Within PBEsol+SOC, trigonal RbNaIrF6 (space group P312) (remark: doubtful) is found to have a highest spin magnetic moment among all atomic sites of 0.240 Bohr magnetons and a largest single-atom μ_orb (magnitude) of 0.434 Bohr magnetons.